DD-r²SCAN predicts that a pair made of O-site N and O-site N in baddeleyite (ZrO2) (charge-state-specific ground-state geometry) (remark: the spin is unsure; not checked against measurements) has a relaxation volume ΔV_rel of the +2 charge state, Fermi energy at the valence band edge of 4.1 Å³ and a relaxation volume at charge +2, Fermi level at the bottom of the conduction band of 4.7 Å³.
HSE predicts that Au at an interstitial site in zircon-type ZrSiO4 (in the lowest-energy configuration along its migration path) (remark: not checked against measurements) has a relaxation volume ΔV_rel of the +1 charge state, Fermi energy at the valence band edge of 14.6 Å³ and a relaxation volume at charge +1, Fermi level at the bottom of the conduction band of 19.0 Å³.
r²SCAN predicts that Fe at an interstitial site in alpha-Al2O3 (space group R-3c, No. 167) (charge-state-specific ground-state geometry) (remark: not checked against measurements) has a relaxation volume ΔV_rel of the +1 charge state, Fermi energy at the valence band edge of 12.0 Å³ and a relaxation volume at charge +1, Fermi level at the bottom of the conduction band of 19.9 Å³.
r²SCAN predicts that Ag on Zn's site next to interstitial H in wurtzite ZnO (space group P63mc) (in its lowest form at each charge) (remark: not checked against measurements) has a relaxation volume in charge state 0 of 12.3 Å³, a rate of change of formation energy with (001) in-plane biaxial tensile strain at charge 0 of -108 meV/%, a lowest slope of formation energy vs. tensile strain among defect orientations, uniaxial stress along [100], charge 0 of -29 meV/% and a rate of change of the formation energy with uniaxial-stress tensile strain along [100], q = 0, highest value over orientations of -27 meV/%.
HSE gives Ga-site Pt in zinc blende GaP (charge-state-specific ground-state geometry) (remark: the spin is unsure; not checked against measurements) a relaxation volume in charge state 0 of -1.5 Å³, a rate of change of formation energy with (001) in-plane biaxial tensile strain at charge 0 of 9 meV/% and a ∂E_form/∂ε for [110] uniaxial loading with free lateral relaxation, tensile strain positive, charge 0 of 5 meV/%.
DD-r²SCAN gives a pair made of Hf-site Nb and Hf-site Y in monoclinic HfO2 (charge-state-specific ground-state geometry) (remark: not checked against measurements) a relaxation volume ΔV_rel of the -1 charge state, Fermi energy at the valence band edge of 6.4 Å³ and a relaxation volume at charge -1, Fermi level at the bottom of the conduction band of 5.1 Å³.
r²SCAN predicts that Ni on Al's site in zinc-blende AlAs (space group F-43m) (in its lowest form at each charge) (remark: not checked against measurements) has a relaxation volume ΔV_rel of the -2 charge state, Fermi energy at the valence band edge of -3.4 Å³, a relaxation volume at charge -2, Fermi level at the bottom of the conduction band of 2.9 Å³, a strain derivative of the defect formation energy, dE_f/dε, for biaxial tension in the (001) plane, q = -2, EF at the VBM of 17 meV/%, a lowest slope of formation energy vs. tensile strain among defect orientations, uniaxial stress along [110], charge -2, Fermi level at the valence band maximum of -3 meV/% and a formation energy change per unit tensile strain under [110] uniaxial stress, highest value over orientations, q = -2, EF at the valence band maximum of 20 meV/%.
HSE gives a pair made of Be-site Ti and the Be vacancy in wurtzite BeO (in the lowest-energy configuration along its migration path) (remark: a rival form or path lies close; not checked against measurements) a relaxation volume in charge state 0 of 8.5 Å³.
DD-r²SCAN predicts that a pair made of Si-site Al and Si-site Mg in 4H-SiC (charge-state-specific ground-state geometry) (remark: the pair may not be bound; not checked against measurements) has a relaxation volume ΔV_rel of the -2 charge state, Fermi energy at the valence band edge of 11.6 Å³, a relaxation volume at charge -2, Fermi level at the bottom of the conduction band of 10.6 Å³, a strain derivative of the defect formation energy, dE_f/dε, for biaxial tension in the (001) plane, q = -2, EF at the VBM of -264 meV/%, a lowest slope of formation energy vs. tensile strain among defect orientations, uniaxial stress along [100], charge -2, Fermi level at the valence band maximum of -130 meV/% and a formation energy change per unit tensile strain under [100] uniaxial stress, highest value over orientations, q = -2, EF at the valence band maximum of -93 meV/%.
DD-r²SCAN predicts that Mg on Al's site next to S on N's site in wurtzite AlN (space group P63mc) (in its lowest form at each charge) (remark: not checked against measurements) has a relaxation volume ΔV_rel of the +1 charge state, Fermi energy at the valence band edge of 16.3 Å³, a relaxation volume at charge +1, Fermi level at the bottom of the conduction band of 23.3 Å³, a strain derivative of the defect formation energy, dE_f/dε, for biaxial tension in the (001) plane, q = +1, EF at the VBM of -309 meV/%, a lowest slope of formation energy vs. tensile strain among defect orientations, uniaxial stress along [100], charge +1, Fermi level at the valence band maximum of -122 meV/% and a formation energy change per unit tensile strain under [100] uniaxial stress, highest value over orientations, q = +1, EF at the valence band maximum of -104 meV/%.
DD-r²SCAN gives Hg on Ge's site in diamond-cubic Ge (space group Fd-3m) (in its lowest form at each charge) a relaxation volume ΔV_rel of the -1 charge state, Fermi energy at the valence band edge of 10.5 Å³, a relaxation volume at charge -1, Fermi level at the bottom of the conduction band of 2.8 Å³, a strain derivative of the defect formation energy, dE_f/dε, for biaxial tension in the (001) plane, q = -1, EF at the VBM of -63 meV/%, a lowest slope of formation energy vs. tensile strain among defect orientations, uniaxial stress along [110], charge -1, Fermi level at the valence band maximum of -57 meV/% and a formation energy change per unit tensile strain under [110] uniaxial stress, highest value over orientations, q = -1, EF at the valence band maximum of -5 meV/%.
GGA-PBEsol gives a pair made of B-site Mg and the B vacancy in c-BN (in the lowest-energy configuration along its migration path) (remark: the pair may not be bound; not checked against measurements) a relaxation volume ΔV_rel of the -4 charge state, Fermi energy at the valence band edge of 14.3 Å³ and a relaxation volume at charge -4, Fermi level at the bottom of the conduction band of 12.6 Å³.
r²SCAN predicts that a pair made of Si-site Hf and Na at an interstitial site in low quartz (SiO2) (charge-state-specific ground-state geometry) (remark: not checked against measurements) has a relaxation volume ΔV_rel of the +1 charge state, Fermi energy at the valence band edge of 35.9 Å³, a relaxation volume at charge +1, Fermi level at the bottom of the conduction band of 50.8 Å³, a strain derivative of the defect formation energy, dE_f/dε, for biaxial tension in the (001) plane, q = +1, EF at the VBM of -160 meV/%, a lowest slope of formation energy vs. tensile strain among defect orientations, uniaxial stress along [100], charge +1, Fermi level at the valence band maximum of -111 meV/% and a formation energy change per unit tensile strain under [100] uniaxial stress, highest value over orientations, q = +1, EF at the valence band maximum of 17 meV/%.
RPBE gives Zn on Fe's site in bcc Fe (space group Im-3m) (remark: this method missed its lab check) a relaxation volume of 4.3 Å³, a strain derivative of the formation energy under tensile biaxial strain in the (110) plane of -53 meV/% and a strain derivative of the defect formation energy under uniaxial tension along [100] of -14 meV/%.
DD-r²SCAN gives a pair made of Ga-site Be and N-site F in wurtzite GaN (charge-state-specific ground-state geometry) (remark: not checked against measurements) a relaxation volume ΔV_rel of the +1 charge state, Fermi energy at the valence band edge of -1.4 Å³, a relaxation volume at charge +1, Fermi level at the bottom of the conduction band of 4.6 Å³, a strain derivative of the defect formation energy, dE_f/dε, for biaxial tension in the (001) plane, q = +1, EF at the VBM of -32 meV/%, a lowest slope of formation energy vs. tensile strain among defect orientations, uniaxial stress along [100], charge +1, Fermi level at the valence band maximum of -30 meV/% and a formation energy change per unit tensile strain under [100] uniaxial stress, highest value over orientations, q = +1, EF at the valence band maximum of 27 meV/%.
HSE predicts that substitutional Fe in diamond (C) (charge-state-specific ground-state geometry) has a relaxation volume ΔV_rel of the +1 charge state, Fermi energy at the valence band edge of 8.0 Å³, a relaxation volume at charge +1, Fermi level at the bottom of the conduction band of 8.8 Å³, a lowest (most negative or least positive) strain derivative of the formation energy among defect orientations, (001) biaxial tension, charge state +1, Fermi level at the valence band maximum of -428 meV/%, an upper bound over defect orientations of the formation energy change per unit tensile biaxial strain in the (001) plane, charge +1, Fermi level at VBM of -378 meV/%, a lowest slope of formation energy vs. tensile strain among defect orientations, uniaxial stress along [110], charge +1, Fermi level at the valence band maximum of -212 meV/% and a formation energy change per unit tensile strain under [110] uniaxial stress, highest value over orientations, q = +1, EF at the valence band maximum of -187 meV/%.
r²SCAN predicts that C at a vacancy of Al near Al on Ru's site in tetragonal Ru2Al3 (space group I4/mmm, No. 139) has a ΔV_rel, 245-site supercell of 1.2 Å³, a d_min(defect–Ru) of 2.05 angstrom and a QTAIM charge of the C defect atom of -1.09 e.
HSE gives a pair made of O-site F and Al-site Mg in rhombohedral perovskite LaAlO3 (charge-state-specific ground-state geometry) (remark: rough, as the host's stress is far from linear; not checked against measurements) a relaxation volume ΔV_rel of the +2 charge state, Fermi energy at the valence band edge of 9.3 Å³ and a relaxation volume at charge +2, Fermi level at the bottom of the conduction band of 6.4 Å³.
r²SCAN gives La on Zr's site next to a vacancy of O in HfZrO4 (space group Pc) (an ordered alloy, in its lowest form at each charge) (remark: not checked against measurements) a relaxation volume in charge state 0 of 8.1 Å³.
HSEsol predicts that Sc on Sn's site in rutile SnO2 (space group P42/mnm) (in its lowest form at each charge) (remark: not checked against measurements) has a relaxation volume in charge state 0 of 2.9 Å³.
r²SCAN predicts that Cl at a vacancy trap on the Si sublattice of orthorhombic IrSi (space group Pnma, No. 62) (Cl with 6 Ir and 2 Si neighbors) (remark: rough, from a coarse k-mesh) has a relaxation volume of 6.0 Å³.
HSE predicts that Pt on Si's site next to interstitial H in diamond cubic Si (space group Fd-3m) (in its lowest form at each charge) has a relaxation volume in charge state 0 of 1.1 Å³, a lower bound over defect orientations of the formation energy change per unit tensile biaxial strain in the (001) plane, defect charge 0 of -20 meV/%, a (dE_f/dε_∥)_max over orientations, (001) biaxial strain, tension positive, q = 0 of -3 meV/%, a lowest slope of formation energy vs. tensile strain among defect orientations, uniaxial stress along [110], charge 0 of -40 meV/% and a rate of change of the formation energy with uniaxial-stress tensile strain along [110], q = 0, highest value over orientations of 37 meV/%.
r²SCAN predicts that a pair made of La-site Ge and La-site Hf in A-La2O3 (charge-state-specific ground-state geometry) (remark: not checked against measurements) has a relaxation volume ΔV_rel of the +2 charge state, Fermi energy at the valence band edge of -5.9 Å³, a relaxation volume at charge +2, Fermi level at the bottom of the conduction band of -5.3 Å³, a strain derivative of the defect formation energy, dE_f/dε, for biaxial tension in the (001) plane, q = +2, EF at the VBM of 426 meV/%, a lowest slope of formation energy vs. tensile strain among defect orientations, uniaxial stress along [100], charge +2, Fermi level at the valence band maximum of 80 meV/% and a formation energy change per unit tensile strain under [100] uniaxial stress, highest value over orientations, q = +2, EF at the valence band maximum of 82 meV/%.
GGA-PBEsol predicts that a pair made of substitutional Si and the vacancy in fcc Ni (in the lowest-energy configuration along its migration path) (remark: a rival form or path lies close; the same calculation in RPBE missed its lab check) has a relaxation volume of -4.0 Å³.